First-principles data

NiTiGe (No. 62), -1% [010] uniaxial strain by MACE-MPA-0 (machine-learned potential) (remark: without LO-TO splitting) => ω_max(Γ) 285 cm^-1